r²SCAN predicts that orthorhombic Ho3Ru2Ge3(100) surface (space group Cmcm) (top layer Ho3Ru2Ge3, then Ho3Ru2Ge3) has a direction-averaged surface stress (tensile positive) of 2.3 N/m.